r2SCAN run on TiMo4 [R-3m] finished: volume = 15.6 Å³ per atom
r2SCAN run on BaSrAu4 intermetallic [P6/mmm, #191], (11-20) surface plane, t_film = 4.8 Å finished: density of states within about 0.2 eV of the Fermi level = 0.260 states/eV per atom
r2SCAN+SOC run on TiTa2Ge2 [P4/mbm] finished: density of states within about 0.2 eV of the Fermi level = 0.294 states/eV per atom
PBEsol run on hexagonal Ti5Si3, Re on the Si site (Re_Si), site fraction 1/12 finished: density of states within about 0.4 eV of the Fermi level = 0.786 states/eV per atom